Computed values

reaction Rh(EtCp)(cod)(g) + 15 O2(g) → Rh(s) + 15 CO2(g) + 21/2 H2(g), cod: 1,5-cyclooctadiene; CCSD(T) with measured sublimation enthalpies; ΔH_298K for the reaction: -62.88 eV
reaction MoOCl4(g) + 4/3 (CH3)2NNH2(g) → Mo(s) + 4/3 CH3NCH2(g) + 2/3 N2(g) + 1/2 O2(g) + 4 HCl(g); ωB97M(2) with measured sublimation enthalpies (remark: the same calculation in ωB97M-V missed its lab check); ΔH_298K for the reaction: 2.15 eV
reaction Ru(EtCp)2(g) + 1/3 CH3CH(CH3)OH(g) → Ru(s) + 1/3 CH3C(CH3)O(g) + 14/3 CH3CCH(g); CCSD(T) with measured sublimation enthalpies; ΔH_298K for the reaction: 8.21 eV